1. (100) HgNa2Se4Sn surface [I-4, tetragonal], 13.5 Å film: TM (remark: doubtful: it includes the strain energy of another functional's geometry) surface energy γ 0.2 J m⁻²